Formula  Space group  Case  Method  Remark  Result
PtH₂Cl₆  C2/c  -  r2SCAN+rVV10  -  highest phonon frequency 2738 cm-1; highest longitudinal phonon frequency at gamma 2738 cm-1; mean phonon frequency 381 cm-1; Debye temperature of the mean phonon frequency 731 K; widest phonon gap 2159 cm-1; zero point energy 70.8 meV/atom
MoAl₃  C2/m  -  r2SCAN + SOC  The undoped crystal's own electrons and holes change the coefficient by 10 μV/K or more up to 10²⁰ per cm³ at 300 K, up to 10²¹ at 600 K and up to 10²¹ at 900 K, and the second set's often at heavier doping and lower temperature too. Those values, of which some even have their sign reversed, hang on the overlap, and on giving electrons and holes the same relaxation time. HSE06 gives these bands a gap of 0.09 eV  undoped conductivity over relaxation time (best conducting, 300 K) 5.2 ×10¹⁸ per Ω m s; undoped conductivity over relaxation time (best conducting, 600 K) 9.3 ×10¹⁸ per Ω m s; undoped conductivity over relaxation time (best conducting, 900 K) 14 ×10¹⁸ per Ω m s; undoped conductivity over relaxation time (second, 300 K) 3.9 ×10¹⁸ per Ω m s; undoped conductivity over relaxation time (second, 600 K) 7.3 ×10¹⁸ per Ω m s; undoped conductivity over relaxation time (second, 900 K) 12 ×10¹⁸ per Ω m s
CrTeS₄  P2/m  -  r2SCAN+rVV10  -  rms displacement along one axis at 0 K (Cr) 0.042 Å; rms displacement along one axis at 0 K (Te) 0.037 Å; rms displacement along one axis at 0 K (S) 0.051 Å
CuFeO(PO₄)  Pnma  at T = 600 K  r2SCAN+U  -  lattice thermal conductivity 2.7 W/(m K); isotopically pure lattice thermal conductivity 2.7 W/(m K); lattice thermal conductivity in 100 nm grains 2.3 W/(m K); lattice thermal diffusivity 0.79 mm²/s; isochoric heat capacity 3.38 MJ/(m³ K); heat capacity weighted anharmonic linewidth percent of frequency 4.3
YGeF₇  P2₁/c  -  DFT (r2SCAN)  -  mean phonon frequency (Y) 199 cm-1; mean phonon frequency (Ge) 322 cm-1; mean phonon frequency (F) 326 cm-1
AuGaS₂  Cc  at T = 600 K  DFT (r2SCAN)  -  median free path (heat carriers) 30 nm; median speed (heat carriers) 1.6 km/s; median lifetime (heat carriers) 16 ps
MgCrSe2  P4/mmm  -  DFT (r2SCAN)  -  rms displacement along one axis at 298 K (Mg) 0.103 Å; rms displacement along one axis at 298 K (Cr) 0.098 Å; rms displacement along one axis at 298 K (Se) 0.093 Å
TbIrSi₃  I4mm  -  r2SCAN + SOC  The undoped crystal's own electrons and holes change the coefficient by 10 μV/K or more up to 10²¹ per cm³ at 300 K, up to 10²¹ at 600 K and up to 10²¹ at 900 K, and the second set's often at heavier doping and lower temperature too. Those values hang on the overlap, and on giving electrons and holes the same relaxation time. In the DFT code and without spin-orbit coupling, HSE06 gives these bands no gap  undoped conductivity over relaxation time (a, 300 K) 340 ×10¹⁸ per Ω m s; undoped conductivity over relaxation time (a, 600 K) 340 ×10¹⁸ per Ω m s; undoped conductivity over relaxation time (a, 900 K) 350 ×10¹⁸ per Ω m s; undoped conductivity over relaxation time (c, 300 K) 330 ×10¹⁸ per Ω m s; undoped conductivity over relaxation time (c, 600 K) 330 ×10¹⁸ per Ω m s; undoped conductivity over relaxation time (c, 900 K) 330 ×10¹⁸ per Ω m s